Simulation summary

Ca2 Cu1 Pt3 in R-3m, Mn_Cu, 1 out of 4 by r2SCAN → electronic DOS in a window of about ±0.4 eV centered on the Fermi energy 0.454 states/eV per atom, DOS spin polarization near E_F 0.71 %, total magnetization of the cell 4.284 Bohr magnetons, highest spin magnetic moment among all atomic sites 4.005 Bohr magnetons
Ga1 O1 Sc3 in Cmcm by HSEsol+SOC → electronic DOS in a window of about ±0.4 eV centered on the Fermi energy 0.489 states/eV per atom
As1 P2 Sb3 Sc6 in C2/m by PBEsol → electronic DOS in a window of about ±0.4 eV centered on the Fermi energy 0.276 states/eV per atom, G_Hill 45.75 GPa, isotropic Young's modulus in the Voigt–Reuss–Hill (VRH) scheme 116.5 GPa, highest Γ-point phonon frequency of the simulation cell 301.9 cm^-1, alloy formation enthalpy from the R-3m parent compounds Sc2AsSb and Sc2PSb 2.131 meV atom⁻¹, ν (Hill average) 0.273
Hf1 Ir1 Rh1 Sn1 in I-4m2 by HSE06 (remark: doubtful: the average over energy may be far from the value at the Fermi level itself, and can even change the other way) → electronic DOS in a window of about ±0.4 eV centered on the Fermi energy 0.134 states/eV per atom
RuCoAg2 in P-3m1, Mg substituting for Ag (next to 9 Ag and 3 Ru), 25% Mg by PBEsol → electronic DOS in a window of about ±0.4 eV centered on the Fermi energy 0.958 states/eV per atom, DOS spin polarization near E_F -22.07 %, total magnetization of the cell 3.849 Bohr magnetons, highest spin magnetic moment among all atomic sites 1.754 Bohr magnetons
Ag2MnSbSe4 in Pmn21, neutral Sb vacancy, 32-atom cell by PBEsol → electronic DOS in a window of about ±0.4 eV centered on the Fermi energy 0.361 states/eV per atom, DOS spin polarization near E_F 77.13 %, total magnetization of the cell 13 Bohr magnetons, highest spin magnetic moment among all atomic sites 3.494 Bohr magnetons
Cu2 La2 O5 in C2/m by N12 → electronic DOS in a window of about ±0.4 eV centered on the Fermi energy 0.237 states/eV per atom
Pt4S5Te3 in Pm, neutral S vacancy (site 5 of 5), 24-atom cell by HSE06 → electronic DOS in a window of about ±0.4 eV centered on the Fermi energy 0.218 states/eV per atom
Au1 Cu5 Pt2 in I4/mmm by HSEsol → electronic DOS in a window of about ±0.4 eV centered on the Fermi energy 0.240 states/eV per atom
platinum diselenide in C2/m by rev-vdW-DF2 → electronic DOS in a window of about ±0.4 eV centered on the Fermi energy 0.251 states/eV per atom
Sn2Cr3Se8 in C2/m by LDA → electronic DOS in a window of about ±0.4 eV centered on the Fermi energy 0.470 states/eV per atom, DOS spin polarization near E_F 38.81 %, highest spin magnetic moment among all atomic sites 2.970 Bohr magnetons
In1 Ni4 U1 in F-43m, Cd_In, 1 out of 4 by r2SCAN (remark: doubtful) → electronic DOS in a window of about ±0.4 eV centered on the Fermi energy 1.014 states/eV per atom, DOS spin polarization near E_F 32.40 %, total magnetization of the cell 7.475 Bohr magnetons
pentavanadium octasulfide in C2/m, Ru_V (site 1 of 3), 1 out of 10 by r2SCAN → electronic DOS in a window of about ±0.4 eV centered on the Fermi energy 0.466 states/eV per atom, DOS spin polarization near E_F 8.36 %, total magnetization of the cell 8.989 Bohr magnetons, highest spin magnetic moment among all atomic sites 1.648 Bohr magnetons
Hf3 Mo2 Pd1 in Cmmm, Va_Hf^{×} (14-fold site), supercell size: 24 atoms by HSE06 → electronic DOS in a window of about ±0.4 eV centered on the Fermi energy 0.659 states/eV per atom
cubic Laves phase ZrCo2, Hf_Zr, 1 out of 8 by TM → electronic DOS in a window of about ±0.4 eV centered on the Fermi energy 1.267 states/eV per atom
Ba2 Ni1 O4 in I4/mmm by v2-sregTM → electronic DOS in a window of about ±0.4 eV centered on the Fermi energy 0.998 states/eV per atom
TaNbCN in P3m1 by SCAN+rVV10 → electronic DOS in a window of about ±0.4 eV centered on the Fermi energy 0.364 states/eV per atom
Ba4SrSn3O12 in Im-3m, neutral H interstitial, 40-atom cell by MS1 → electronic DOS in a window of about ±0.4 eV centered on the Fermi energy 0.730 states/eV per atom
Al1 Ir2 Nb1 Sr1 in I-4m2, Ir_i^{×}, supercell size: 25 atoms by PBEsol → electronic DOS in a window of about ±0.4 eV centered on the Fermi energy 0.663 states/eV per atom
Mo3 V2 in R-3m, Va_Mo^{×} (next to 2 Mo and 6 V), supercell size: 35 atoms by PBEsol → electronic DOS in a window of about ±0.4 eV centered on the Fermi energy 0.779 states/eV per atom
Zr3Ru4Ga in P4/mmm by r2SCAN → electronic DOS in a window of about ±0.4 eV centered on the Fermi energy 0.277 states/eV per atom
Sc2Pt3Al in R-3m by PBEsol → electronic DOS in a window of about ±0.4 eV centered on the Fermi energy 0.574 states/eV per atom
Cu5 Ir1 Ni6 in Immm by PBEsol → electronic DOS in a window of about ±0.4 eV centered on the Fermi energy 1.251 states/eV per atom, DOS spin polarization near E_F -13.09 %, highest spin magnetic moment among all atomic sites 0.213 Bohr magnetons
Ca2Sc2AlZn7 in Cmm2, close pair by PBEsol (remark: doubtful: the average over energy may be far from the value at the Fermi level itself, and can even change the other way) → electronic DOS in a window of about ±0.4 eV centered on the Fermi energy 0.575 states/eV per atom